Computed values

At the r2SCAN+rVV10 level, an I atom (bonded to Ga; accepting an H bond from O; one of 3 alike) of intact adsorbed GaI3 on low-cristobalite SiO<sub>2</sub> (101) facet terminated by single silanols at 4.9/nm² (adsorbed at an areal density of 0.61/nm²) shows an internuclear distance of the iodine-gallium bond of 2.51 Å, a H···A hydrogen-bond length (accepted from O) of 2.77 Å and a height relative to the topmost heavy atom of the surface before adsorption of 1.9 Å.